HSE06 ΔSCF on r2SCAN+rVV10 geometries predicts that an N atom (in C8H19MoN2O; bonded to C and Mo) of the adsorbed product of the step O-Mo(NtBu)2(NMe2)* + H2O → O-Mo(NtBu)2(OH)* + HNMe2 (earlier: Mo(NtBu)2(NMe2)2 binds at O-H and loses NMe2 as HNMe2) on low-cristobalite SiO₂ (101) facet terminated by single silanols at 4.9/nm² (surface coverage 0.61 nm⁻²) (remark: not checked against measurements; the product may have lower forms) has a core-level N 1s binding-energy shift (relative to N bonded to C and Mo in gaseous Mo(NtBu)2(NMe2)2) of 1.44 eV.
HSE06 ΔSCF on r2SCAN geometries gives Sn on Si's site in β-Si3N4 (space group P63/m) (charge -2, atom: N with 2 Si at 1.68 Å and 1 Sn at 2.12 Å, 2.0 Å from the defect) (remark: such values missed their lab check) a N 1s binding energy shift with respect to the corresponding site in the pristine bulk of -2.32 eV and a N 1s BE shift referenced to the mean over N sites in the pristine host of -2.22 eV.